| crystal | space group | case | functional | result |
|---|---|---|---|---|
| Cd5B3O9Cl | Cm | - | LDA | calculated widest gap near the Fermi level 1.648 eV; calculated gap between filled and empty levels 1.648 eV |
| RbP2H3O6 | P-1 | point defect Si_P (site 2 of 2), 1 out of 4 | HSE06 | calculated widest gap near the Fermi level 4.488 eV; calculated gap between filled and empty levels 2.200 eV; net spin moment of the cell 1 μB; largest spin moment on one atom 0.118 μB |